## SnCd2Se2S2 (Fmm2)
PET-OMAD-S (machine-learned potential) results
volume: 27.2 Å³ per atom

## AlAsSnSe (P3m1)
optB88-vdW results
remark: without LO-TO splitting
highest zone-center phonon frequency: 347 cm⁻¹

## Pd4SnBi (F-43m)
WC results
lowest optical phonon at the zone centre (negative if imaginary): -91.77 cm⁻¹

## ZnBa2O2Cl2 (C2/m)
r2SCAN+D3(BJ)-ATM results
lowest optical phonon at the zone centre (negative if imaginary): 79.01 cm⁻¹
mean electronic relative permittivity: 3.304
long-wavelength refractive index (mean over directions): 1.818

## MoW3NbC5 (P3m1)
DFT (LDA) results
density of states within about 0.2 eV of the Fermi level: 0.280 states/eV per atom

## Sn6PtPdSr2 (Amm2)
HISS results
calculated band gap: 0.00 eV

## Au3Ga3S3Te2Se (P31m)
r2SCAN+D3(BJ) results
formation energy: -0.30 eV per atom

## CdPbNa2Cl6 (R3), [1-100] axis strained uniaxially by +1%
evGW0@PBEsol results
calculated band gap: 5.56 eV